gaseous TiCl3(OCH2CF3), name: trichloro(2,2,2-trifluoroethoxo)titanium by PBE0-D3(BJ)//ωB97X-D3(BJ) (remark: not checked against measurements) -> vertical IE 11.09 eV, adiabatic IP (cation undergoes rearrangement) 10.57 eV, EA (vertical) 1.79 eV, adiabatic electron affinity (AEA) 2.58 eV, E(neutral) − E(anion) at the anion's equilibrium geometry 3.19 eV
gaseous CdO, name: cadmium monoxide by PBE0-D3(BJ)//ωB97X-D3(BJ) (remark: not checked against measurements; the neutral has a lower form) -> vertical IE 8.54 eV, first adiabatic ionization energy 8.51 eV, adiabatic electron affinity (AEA) 2.02 eV
gaseous AsH2(SMe), name: (methanethiolato)arsine by CCSD(T)//ωB97X-D3(BJ) (remark: not checked against measurements) -> vertical IE 9.09 eV, first adiabatic ionization energy 8.66 eV, adiabatic electron affinity (AEA) 0.07 eV, E(neutral) − E(anion) at the anion's equilibrium geometry 1.07 eV
gaseous RuF6, name: ruthenium hexafluoride by ωB97M-V//ωB97X-D3(BJ) (remark: not checked against measurements; the double hybrid and the other functionals disagree; probably too low, as the hole spreads too widely) -> vertical IE 13.70 eV